* Al2Si4Se11 (P-1): r²SCAN+D3(BJ) cell volume per atom 27.5 Å³ per atom
* YSc4InN6 (yttrium scandium indium nitride) (P3m1): r2SCAN cell volume per atom 12.1 Å³ per atom